{"formula": "trigonal In2GaSeS3", "sg": "P3m1", "case": "at a pressure of 3 GPa", "xc": "DFT-LDA", "density of states within about 0.2 eV of the Fermi level [states/eV per atom]": 0.438}
{"formula": "trigonal ordered CdS0.5Te0.5", "sg": "P3m1", "xc": "GGA-PBE", "volume [Å³/atom]": 31.1}
{"formula": "orthorhombic ordered HfSn0.5Ge0.5O4", "sg": "Cmmm", "case": "(010) biaxial strain, ε = -0.75%", "xc": "r²SCAN", "volume [Å³/atom]": 11.4}
{"formula": "NbSiCSn", "sg": "P3m1", "xc": "AM05", "density of states within about 0.2 eV of the Fermi level [states/eV per atom]": 0.839}
{"formula": "trigonal ordered Al0.5In0.5GaO3", "sg": "P-3m1", "case": "(0001) biaxial strain, ε = -1%", "xc": "PET-MAD-S 1.6 (machine-learned potential)", "volume [Å³/atom]": 10.5}
{"formula": "Ag2ZnFeF7", "sg": "Ima2", "xc": "PBE+U", "largest spin moment on one atom [μB]": 4.410}
{"formula": "orthorhombic Fe2RuPd2Ni3", "sg": "Pmm2", "xc": "PET-OMat-S (machine-learned potential)", "bulk modulus [GPa]": 145}
{"formula": "orthorhombic TaNi3Cu3Ga", "sg": "Pmmm", "case": "at a pressure of 8 GPa", "xc": "AM05", "volume [Å³/atom]": 11.6}